Simulation summary

With r2SCAN, with a whole hole, we obtain for hexagonal LiAsF6·3H2O in P63mc (element: O, hole: whole) a first inflection point of the O K-edge with a full core hole of 536.0 eV, a photon energy of the first O K-edge NEXAFS peak (FCH) of 537.4 eV, a σ_abs at the first O K-edge XAS peak (FCH) of 3.109 Mb and an O K-edge XANES main peak position with a full core hole of 537.4 eV. Calculations on scheelite-type strontium molybdate(VI) (element: O, hole: whole) with r2SCAN, with a whole hole yield a first inflection point of the O K-edge with a full core hole of 530.9 eV, a photon energy of the first O K-edge NEXAFS peak (FCH) of 531.3 eV, a σ_abs at the first O K-edge XAS peak (FCH) of 1.237 Mb and an O K-edge XANES main peak position with a full core hole of 531.3 eV. Calculations on trigonal ZrGe2O6 in P-31m (element: O, hole: whole) with r2SCAN, with a whole hole yield a first inflection point of the O K-edge with a full core hole of 532.2 eV, a photon energy of the first O K-edge NEXAFS peak (FCH) of 534.3 eV, a σ_abs at the first O K-edge XAS peak (FCH) of 1.115 Mb and an O K-edge XANES main peak position with a full core hole of 538.9 eV. With r2SCAN, with a whole hole, we obtain for tetragonal BaAgO2 in P4/mmm (element: O, hole: whole) a first inflection point of the O K-edge with a full core hole of 527.6 eV, a photon energy of the first O K-edge NEXAFS peak (FCH) of 529.2 eV, a σ_abs at the first O K-edge XAS peak (FCH) of 0.356 Mb and an O K-edge XANES main peak position with a full core hole of 535.9 eV.